Computed values

When BiSnTe3 (space group R-3) is calculated with rVV10, the B0 is 26 GPa. We ran PET-OMat-S (machine-learned potential) on TaRh2B4 (space group Immm) and found that its B0 is 290 GPa.